[PET-OMat-S (machine-learned potential)] Zr₂Ti₂CrN₅ in #107, (110) face, 4.4 Å thin film (remark: not the ground state): surface energy = 1.05 J/m^2
[PBEsol] Mo₂C in #58, (010) face, 7.8 Å thin film: surface energy = 3.38 J/m^2
[PBEsol+D3(BJ)] K₂NaI₃ in #71, (100) face, 9.5 Å thin film (remark: doubtful: it includes the strain energy of another functional's geometry): surface energy = 0.35 J/m^2
[HSE06] Pd₅In₂Ge in #55, (100) face, 8.4 Å thin film (remark: doubtful: it includes the strain energy of another functional's geometry): surface energy = 1.02 J/m^2
[r2SCAN] AgCu₃ in #123, (110) face, 9.5 Å thin film: surface energy = 1.35 J/m^2
[r2SCAN+SOC] In₂Ga₂BAs₅ in #8, (010) face, 5.9 Å thin film (remark: doubtful: it includes the strain energy of another functional's geometry): surface energy = 0.60 J/m^2
[HSE12s] Sr₂MnO₃F in #129, (100) face, 7.6 Å thin film (remark: not the ground state; doubtful: it includes the strain energy of another functional's geometry): surface energy = 0.70 J/m^2
[r2SCAN+D4] Cu₅Al₂Si in #139, (100) face, 3.8 Å thin film: surface energy = 1.65 J/m^2
[r2SCAN] Ca2SnTe3 in P-3m1, (11-20) surface, 8.9 Å film: surface energy = 0.48 J/m^2
[optB88-vdW] BaIrPtGa2 in P4/nmm, (100) surface, 10.9 Å film (remark: doubtful: it includes the strain energy of another functional's geometry): surface energy = 1.18 J/m^2
[r2SCAN+D3(BJ)-ATM] MgSc2N in P63/mmc, (11-20) surface, 8.0 Å film (remark: doubtful: it includes the strain energy of another functional's geometry): surface energy = 1.53 J/m^2
[r2SCAN+SOC] MgZr₂Pt in #99, (110) face, 9.4 Å thin film (remark: doubtful: it includes the strain energy of another functional's geometry): surface energy = 1.54 J/m^2
[HSE06] Sc₄ZrPd₅ in #123, (110) face, 6.8 Å thin film (remark: doubtful: it includes the strain energy of another functional's geometry): surface energy = 1.23 J/m^2
[PET-OMat-S (machine-learned potential)] In₃Al₂N₂P₃ in #160, (112̄0) face, 5.7 Å thin film: surface energy = 0.80 J/m^2
[HSEsol] Y₆P₅As in #12, (010) face, 6.0 Å thin film (remark: doubtful: it includes the strain energy of another functional's geometry): surface energy = 1.84 J/m^2
[PBEsol] Ba₂P in #227, (110) face, 11.6 Å thin film: surface energy = 0.50 J/m^2
[rMS-RPBEl] Ti2WAl in P4/mmm, (110) surface, 9.1 Å film (remark: doubtful: it includes the strain energy of another functional's geometry): surface energy = 2.33 J/m^2
[HSE06] BeO in F-43m, (110) surface, 10.8 Å film: surface energy = 1.52 J/m^2
[HSE06] SrNiO3 in Pnma, (001) surface, 5.3 Å film (remark: doubtful: it includes the strain energy of another functional's geometry): surface energy = 0.74 J/m^2
[r2SCAN] V₃W₃N₄ in #99, (110) face, 8.2 Å thin film: surface energy = 1.84 J/m^2
[BEEF-vdW] Ag₂CuSbSe₄ in #121, (100) face, 14.3 Å thin film (remark: doubtful: it includes the strain energy of another functional's geometry): surface energy = 0.40 J/m^2
[LDA] CsZnBr₃ in #12, (001) face, 17.4 Å thin film: surface energy = 0.14 J/m^2
[optB88-vdW] GaAl₂PAs₂ in #71, (001) face, 5.7 Å thin film (remark: doubtful: it includes the strain energy of another functional's geometry): surface energy = 0.93 J/m^2
[WC] Mg2Au9 in C2/m, (001) surface, 12.4 Å film (remark: doubtful: it includes the strain energy of another functional's geometry): surface energy = 1.52 J/m^2
[AM05] MgAg₃ in #194, (0001) face, 7.1 Å thin film (remark: doubtful: it includes the strain energy of another functional's geometry): surface energy = 1.05 J/m^2
[PBEsol] Zr₂InAl in #139, (100) face, 4.3 Å thin film: surface energy = 1.55 J/m^2
[r2SCAN+SOC] WMoIrAg in #51, (100) face, 8.9 Å thin film (remark: doubtful: it includes the strain energy of another functional's geometry): surface energy = 2.17 J/m^2
[HSE06] IrCo₂Ni₂Al₅ in #99, (110) face, 8.2 Å thin film (remark: doubtful: it includes the strain energy of another functional's geometry): surface energy = 1.96 J/m^2
[HSE06] Ir2In3 in P-3m1, (0001) surface, 5.5 Å film (remark: doubtful: it includes the strain energy of another functional's geometry): surface energy = 1.15 J/m^2
[HSE06] BaHfP2 in R-3m, (11-20) surface, 5.8 Å film (remark: doubtful: it includes the strain energy of another functional's geometry): surface energy = 1.00 J/m^2
[HSE06] MgScNi in P4/mmm, (110) surface, 9.0 Å film (remark: doubtful: it includes the strain energy of another functional's geometry): surface energy = 1.17 J/m^2
[OFR2] YZnSn2 in P4/nmm, (100) surface, 6.5 Å film (remark: doubtful: it includes the strain energy of another functional's geometry): surface energy = 1.02 J/m^2